Simulation summary

Within RPBE, a neutral Ti-on-Ba antisite in BaTiO3 in Pm (30-atom cell, from the pure elements) (remark: doubtful: it includes the strain energy of another functional's geometry) is found to have a formation enthalpy of 2.6 eV.
Within DFT (LDA), W₂MgCdO₈ in P2 is found to have an E_form of -2.5 eV atom⁻¹.
Within DFT (PBE), the (100) surface plane of Ga₅P₂As₂Sb in Imm2 (thickness t = 8.0 Å) is found to have an electron affinity (EA) of 4.0 eV.
Within DFT (PBE), AgCs₅Se₃ in P31m is found to have a lattice parameter along the a axis of 9.633 Å and a length of lattice vector c of 5.351 Å.
Within MACE-MPA-0 (machine-learned potential), the (111) surface plane of face-centered cubic cobalt (thickness t = 10.2 Å) is found to have a surface formation energy of 2.3 J/m2. As measured, Co (Fm-3m) has a mean surface energy of 1.95 J/m² (solid-vapour, near melting point).
Within DFT (PBE), the (101̄0) surface plane of NiRu in R3̄m (thickness t = 4.5 Å) is found to have an electron work function of 4.7 eV.
Within r2SCAN+D4, Cd₂Zn₂MgO₅ in Cm is found to have a calculated E_gap of 0.9 eV.
Within DFT (PBE), InScSi₂O₇ in C2 is found to have a direction-averaged hole mass m_h (harmonic mean) of 2.574 m_0.
Within LDA (VWN), the (111) surface of La3Ga in Pm-3m (11.4 Å film) is found to have an electronic density of states near the Fermi level (within about 0.2 eV) of 1.254 states/eV per atom.
Within DFT (PBEsol), a V_O (q = 0) center (next to 3 Mg and 1 Zn) in Zn₂CdMgO₄ in P3m1 (32 atoms/cell) is found to have a mean outward relaxation of the nearest neighbours around the defect of -0.047 Å and a largest atomic shift in the host crystal of 0.295 Å.
HfZr4 in P-6m2 was studied in DFT (PBEsol), where its electronic density of states near the Fermi level (within about 0.4 eV) equals 1.130 states/eV per atom, its Hill-averaged shear modulus G_H equals 41.50 GPa, its VRH Young's modulus equals 109.8 GPa, its C11 equals 161.5 GPa, its C12 equals 66.60 GPa and its C13 equals 71.27 GPa.
Within DFT (PBEsol), PtPd₃Sc₄Sb₄ in P4̄3m is found to have an E_form of -1.1 eV atom⁻¹.
Within DFT (PBEsol), the (11-20) surface of MgCd2ZnS4 in P3m1 (4.0 Å film) is found to have a valence band maximum below the vacuum level of 6.3 eV.
Within RPBE, the (010) surface plane of WTa in Cmmm (thickness t = 9.3 Å) (remark: doubtful: it includes the strain energy of another functional's geometry) is found to have a surface formation energy of 2.5 J/m2.
The (001) surface plane of NiPdSi₂ in P2₁ (thickness t = 4.6 Å) was studied in DFT (r2SCAN), where its electron work function equals 4.8 eV.
The (010) surface plane of Zn₃MgO₄ in Cm (thickness t = 6.5 Å) was studied in SevenNet-0 (machine-learned potential), where its surface formation energy equals 1.0 J/m2.